Computed values

Q: What does RPBE on rescaled r2SCAN geometries (VASP) give for Si on Au's site at the coherent twin boundary on (111) in Au (Fm-3m) (remark: not checked against measurements)?
A: The segregation energy (on the site nearest the fault plane, negative if bound) is -0.017 eV.